Simulation summary

[rVV10] Cu₂TiSnO₆ (No. 25) (remark: not the ground state; without LO-TO splitting): highest zone-center phonon frequency = 709 cm-1
[TASK] GaAlBP₃ (No. 156), +0.75% biaxial strain in the (0001) plane: calculated smallest direct gap = 1.646 eV
[HISS] SrLaAuSTe₂ (No. 63), +1.6% biaxial strain in the (001) plane: calculated smallest direct gap = 1.692 eV
[HISS+SOC] AuGeAs₂ (No. 12), at 20 GPa: density of states within about 0.2 eV of the Fermi level = 0.257 states/eV per atom
[r2SCAN meta-GGA] LiGaSiSe₄ (No. 82): static dielectric constant = 8.0
[DFT-LDA] Zr₂AuAg (No. 123), on the lattice of Zr2AuZn: density of states within about 0.2 eV of the Fermi level = 1.013 states/eV per atom, mean Fermi velocity = 4.565 10⁵ m/s
[MACE-MPA-0 (machine-learned potential)] YC2 (P6/mmm), on the lattice of YB2: lowest optical phonon at the zone centre (negative if imaginary) = -314.2 cm⁻¹
[DFT (PBEsol)] Ni₃In₂Bi (No. 191): volume = 17.3 Å³/atom
[r2SCAN meta-GGA] Pb4CdSe5 (R-3m): hole mass (harmonic mean over directions) = 0.221 m_e
[r2SCAN meta-GGA] Zn5Cu4 (I4/mmm), at 16 GPa: volume = 11.4 Å³/atom
[MACE-MPA-0 (machine-learned potential)] InGeScTe₃ (No. 5) (remark: doubtful: it relaxed to a cell whose proportions differ from the given one's by over 8%): volume = 31.1 Å³/atom
[DFT (PBEsol)] Lu2RuAgC (P4/mmm), on the lattice of La2RuAgC: density of states within about 0.2 eV of the Fermi level = 0.512 states/eV per atom, Drude plasma energy (mean over directions) = 4.143 eV, Drude plasma energy (in the basal plane) = 3.288 eV, Drude plasma energy (along c) = 5.465 eV, resistivity times mean free path, ρλ (mean over directions) = 15.86 10⁻¹⁶ Ω m², resistivity times mean free path, ρλ (in the basal plane) = 22.46 10⁻¹⁶ Ω m²